Simulation summary

Calculations on a Ga atom (bonded to 4 O; 2.69 Å from the defect) at interstitial H (charge -1; as H on metal; nearest metals Ga at 1.5 Å, Ga at 2.5 Å, Ga at 2.7 Å, In at 2.9 Å and In at 3.2 Å) in amorphous In-Ga-Zn-O (In:Ga:Zn = 2:3:1) with LAK on r²SCAN geometries (remark: such values missed their lab check; a learned potential made the glass; usually not the lowest form at this charge) yield a C_Q(⁷¹Ga) of 8.7 MHz.

With LAK on r²SCAN geometries, we obtain for a Ga atom (neighbours O at 1.79, 1.82, 1.84 and 1.90 Å; nearest metal In at 2.83 Å; 2.52 Å from the defect) at an O vacancy (charge +2; the missing O was bonded to 2 In, 1 Ga and 1 Zn; nearest metals Zn at 2.0 Å, Ga at 2.5 Å, In at 2.6 Å, In at 2.7 Å and Ga at 2.8 Å) in amorphous In-Ga-Zn-O (In:Ga:Zn = 2:1:2) (remark: such values missed their lab check; a learned potential made the glass) a C_Q(⁷¹Ga) of 18.0 MHz and an asymmetry parameter of the nuclear quadrupole interaction of 0.85.

Calculations on a Ga atom (bonded to 4 O; 3.00 Å from the defect) at interstitial H (charge +1; as a hydroxyl; nearest metals Ga at 2.5 Å, Zn at 2.5 Å, Zn at 2.6 Å, In at 2.8 Å and Ga at 3.0 Å) in amorphous In-Ga-Zn-O (In:Ga:Zn = 1:2:1) with LAK on r²SCAN geometries (remark: such values missed their lab check; a learned potential made the glass) yield a C_Q(⁷¹Ga) of 13.3 MHz.

Calculations on a Ga atom (bonded to 4 O; 1.80 Å from the defect) at an O vacancy (charge +2; the missing O was bonded to 2 In and 1 Ga; nearest metals Ga at 1.8 Å, In at 2.0 Å, In at 2.5 Å, In at 3.4 Å and Zn at 3.5 Å) in amorphous In-Ga-Zn-O (In:Ga:Zn = 3:1:1) with HSE06 on r²SCAN geometries (remark: such values missed their lab check; a learned potential made the glass; includes a lasting rearrangement of the glass) yield a C_Q(⁷¹Ga) of 18.1 MHz.

Calculations on a Ga atom (bonded to 4 O; 3.58 Å from the defect) at an O vacancy with one H 3.0 Å away (charge -1; as H on metal; the missing O was bonded to 2 Ga and 2 Zn; the metals nearest to the vacant site are Ga at 1.1 Å, Ga at 1.7 Å, Zn at 2.5 Å, Ga at 3.2 Å and Zn at 3.4 Å) in a-Ga-Zn-O (cation ratio Ga:Zn = 2:1) with LAK on r²SCAN geometries (remark: such values missed their lab check; a learned potential made the glass; metals trap two of the electrons; includes a lasting rearrangement of the glass) yield a C_Q(⁷¹Ga) of 22.6 MHz.

Calculations on a Ga atom (bonded to 4 O; to 5 O without the defect; 2.79 Å from the defect) at an O vacancy with one H 2.9 Å away (charge -1; as H on metal; the missing O was bonded to 4 Ga; the metals nearest to the vacant site are Ga at 1.4 Å, Ga at 1.5 Å, Ga at 2.4 Å, Ga at 3.5 Å and Ga at 3.8 Å) in a-In-Ga-O (cation ratio In:Ga = 1:5) with HSE06 on r²SCAN geometries (remark: such values missed their lab check; a learned potential made the glass; metals trap two of the electrons, and in HSE06 such forms are almost never as stable as charge +1) yield a C_Q(⁷¹Ga) of 15.9 MHz.

Calculations on a Ga atom (bonded to 4 O at 1.85 to 1.89 Å) (the higher in coupling of 2 such) in a-In-Ga-O (cation ratio In:Ga = 1:1) (defect-free, quenched sample 5) with DFT (r2SCAN) (remark: such values missed their lab check; a learned potential made the glass) yield a C_Q(⁷¹Ga) of 22.7 MHz and an asymmetry parameter of the nuclear quadrupole interaction of 0.66.

With HSE06 on r²SCAN geometries, we obtain for a Ga atom (bonded to 4 O at 1.84 to 1.90 Å) in amorphous In-Ga-Zn-O (In:Ga:Zn = 1:1:4) (defect-free, quenched sample 6) (remark: such values missed their lab check; a learned potential made the glass) a C_Q(⁷¹Ga) of 16.9 MHz.

With LAK on r²SCAN geometries, we obtain for a Ga atom (bonded to 4 O; to 5 O without the defect; 2.46 Å from the defect) at an O vacancy with one H 4.3 Å away (charge +1; as H on metal; the missing O was bonded to 3 Ga and 1 Zn; the metals nearest to the vacant site are Ga at 2.1 Å, Zn at 2.2 Å, Ga at 2.4 Å, Ga at 2.5 Å and Ga at 3.1 Å) in low-density amorphous InGaZnO4 (5.53 g/cm³) (remark: such values missed their lab check; a learned potential made the glass; the structure isn't a minimum in HSE06) a C_Q(⁷¹Ga) of 12.3 MHz.

Calculations on a Ga atom (bonded to 6 O; to 5 O without the defect; 2.53 Å from the defect) at an O vacancy holding two H (charge +2; as one H on metal and a hydroxyl; the missing O was bonded to 1 In, 1 Ga and 2 Zn; nearest metals Zn at 1.9 Å, Zn at 2.0 Å, Ga at 2.2 Å, In at 2.4 Å and Ga at 3.5 Å) in amorphous In-Ga-Zn-O (In:Ga:Zn = 1:4:1) with DFT (r2SCAN) (remark: such values missed their lab check; a learned potential made the glass; the structure isn't a minimum in HSE06) yield a C_Q(⁷¹Ga) of -39.8 MHz and an asymmetry parameter of the nuclear quadrupole interaction of 0.19.

Calculations on a Ga atom (neighbours O at 1.80, 1.82 and 1.83 Å; H at 1.58 Å; nearest metal Ga at 3.06 Å; 1.58 Å from the defect) at an O vacancy with one H 4.0 Å away (charge +1; as H on metal; the missing O was bonded to 3 Ga; the metals nearest to the vacant site are Ga at 1.7 Å, Ga at 2.1 Å, Ga at 2.4 Å, Ga at 3.0 Å and Ga at 3.4 Å) in a-Ga-Zn-O (cation ratio Ga:Zn = 5:1) with LAK on r²SCAN geometries (remark: such values missed their lab check; a learned potential made the glass; includes a lasting rearrangement of the glass) yield a C_Q(⁷¹Ga) of 11.8 MHz and an asymmetry parameter of the nuclear quadrupole interaction of 0.50.

Calculations on a Ga atom (bonded to 4 O; 3.66 Å from the defect) at an O vacancy (charge +2; the missing O was bonded to 2 Ga and 1 Zn; nearest metals Ga at 1.9 Å, Zn at 2.6 Å, Ga at 2.6 Å, Ga at 3.3 Å and Zn at 3.4 Å) in amorphous In-Ga-Zn-O (In:Ga:Zn = 1:3:2) with DFT (r2SCAN) (remark: such values missed their lab check; a learned potential made the glass) yield a C_Q(⁷¹Ga) of -23.1 MHz and an asymmetry parameter of the nuclear quadrupole interaction of 0.52.